Simulation summary

HfRh2Pt intermetallic [P4/mmm]; PBEsol+DMFT; largest lasting magnetic moment of any d shell in the paramagnetic regime: 0.089 μ_B; instantaneous d-shell moment (maximum over sites): 1.236 μ_B; quasiparticle mass renormalization: 1.115
Sc2Au3In2 intermetallic [R-3m], fixed Sc2Rh3In2 cell; optB88-vdW; calculated band-gap energy: 0.00 eV
HfNiZn2 intermetallic [F-43m], fixed HfPdZn2 cell; DFT (LDA); net spin moment: 0.00 μ_B/atom
Cd2MnTe3 (cadmium manganese telluride) [P6_3mc]; MACE-MPA-0 (machine-learned potential) (remark: not the ground state); bulk modulus K: 38 GPa
Ge2N2O [Cmc21], +1.6% biaxial strain in the (001) plane; DD-RSH-CAM; calculated band-gap energy: 5.57 eV
Br2 Cl3 I1 Rb2 S1 [Fmm2]; DFT-PBEsol; average volume per atom: 30.3 Å³/atom
CaHgSe2 [R-3m]; DFT-PBEsol (remark: without LO-TO splitting); highest-frequency Γ mode without LO–TO splitting: 180 1/cm
K2CaSn2S4 [C2/m], +1.2% biaxial strain in the (100) plane; DFT-PBEsol (remark: without LO-TO splitting); highest-frequency Γ mode without LO–TO splitting: 311 1/cm
LuCoPO [P4/nmm], +1.5% biaxial strain in the (001) plane; DFT (LDA); DOS within ~0.2 eV of EF: 0.408 states/eV per atom; spin polarization near EF: -9.74 %; largest atomic spin magnetic moment: 0.397 μ_B
Mg2LiInSe4 (magnesium lithium indium selenide) [Cm]; DFT-PBEsol; me*: 0.18 m_0
Mg1 Se2 Te2 Zn3 [P3m1]; DFT-PBEsol (remark: without LO-TO splitting); highest-frequency Γ mode without LO–TO splitting: 303 1/cm
rhombohedral CdSnO3, (10-10) in-plane biaxial strain of +2.4%; DFT-r2SCAN (remark: without LO-TO splitting); highest-frequency Γ mode without LO–TO splitting: 607 1/cm
W2SiGe3 [Amm2]; DFT-HSE06; formation energy per atom: -0.03 eV atom⁻¹
C1 N1 Nb1 Zr1 [P4/mmm]; DFT-PBEsol; bulk resistivity at room temperature: 17.6 uOhm cm
Ge1 S2 [P3_121], (0001) in-plane biaxial strain of -1.5%; DFT-HSE06; calculated band-gap energy: 3.01 eV; vs experiment: unstrained Ge1 S2 (amorphous): optical gap 3.07 eV
RuAg4 [R-3m]; MACE-MPA-0 (machine-learned potential); formation energy per atom: 0.25 eV atom⁻¹
Cu2SnSTeSe [P21]; DFT-r2SCAN; lattice constant a: 6.989 Å; b: 6.703 Å; lattice parameter c: 7.012 Å; mass per unit volume: 5.624 g/cm^3; ⟨dNN⟩: 2.392 Å; lattice parameter β (conventional cell): 119.4 degrees
BaMg3La2 intermetallic [P4/mmm], uniaxial strain ε = -3% along [110]; DFT (LDA); DOS within ~0.2 eV of EF: 0.893 states/eV per atom; E_strain: 4.303 meV per atom; tension-positive uniaxial stress: -1.385 GPa
Ta2WMo2 intermetallic [I4mm]; PET-OMat-S (machine-learned potential); lowest zone-center optical phonon frequency (negative if imaginary): 87.22 1/cm
ZrRhPdAg intermetallic [Pmmm]; PET-OMat-S (machine-learned potential); formation energy per atom: -0.57 eV atom⁻¹
half-Heusler TiCoSb, uniaxial strain ε = -1% along [110]; DFT-r2SCAN; E_strain: 1.084 meV per atom; tension-positive uniaxial stress: -2.080 GPa
Ge1 N8 Sn3 Zn4 [P1]; DFT-HSE06 (remark: without LO-TO splitting); highest-frequency Γ mode without LO–TO splitting: 729 1/cm
AgRhPbS4 (silver rhodium lead sulfide) [Imma]; DFT-r2SCAN; hole effective mass (harmonic mean over directions): 0.779 m_0
MoFe2ScN (molybdenum iron scandium nitride) [P4/mmm]; SevenNet-l3i5 (machine-learned potential) (remark: not the ground state); C44: 30.89 GPa; Poisson's ratio (Voigt–Reuss–Hill average): 0.378; polycrystalline longitudinal elastic wave velocity vl: 5.730 km/s; speed of sound (shear waves, polycrystal): 2.537 km/s; Debye temperature derived from elastic moduli: 368.9 K